Calculated properties

r2SCAN predicts that monoclinic Sc3MgN [C2/m] has an energy of formation of -0.84 eV/atom.

r2SCAN predicts that monoclinic LiInMo2O8 [P2_1/c] has an energy of formation of -2.12 eV/atom.

r2SCAN predicts that tetragonal MgZr2Ni9 [P4/mmm] has an energy of formation of -0.29 eV/atom.

r2SCAN gives hexagonal Ti5Bi [P-62m] an energy of formation of -0.02 eV/atom.

r2SCAN predicts that monoclinic CaAuInAl [C2/m] has an energy of formation of -0.63 eV/atom.

r2SCAN gives cubic ScFeRh2 [Fm-3m] an energy of formation of -0.61 eV/atom.

r2SCAN+rVV10 predicts that tetragonal ordered Ba0.8Sr0.2Br2 [I4/m] has an energy of formation of -2.50 eV/atom.

r2SCAN+rVV10 predicts that monoclinic Tl2Ag2UTe4 [C2/m] has an energy of formation of -0.53 eV/atom.

r2SCAN predicts that orthorhombic SrMg2Zn6 [Immm] has an energy of formation of -0.11 eV/atom.

r2SCAN gives cubic Yb2MnS4 [Fd-3m] an energy of formation of -1.76 eV/atom.

r2SCAN+rVV10 gives triclinic C26H28N4O10 [P-1] an energy of formation of -0.37 eV/atom.

r2SCAN gives Cs2AgCu2F7 [I4/mmm] an energy of formation of -2.09 eV/atom.

r2SCAN predicts that Ca2AgGeSi2 [Fmmm] has an energy of formation of -0.53 eV/atom.

r2SCAN+rVV10 predicts that monoclinic C15H9NO3 [P2_1] has an energy of formation of 0.01 eV/atom.

r2SCAN gives Mg4Zn7 [C2/m] an energy of formation of -0.15 eV/atom.

r2SCAN gives orthorhombic La2PdAg2 [Amm2] an energy of formation of -0.46 eV/atom.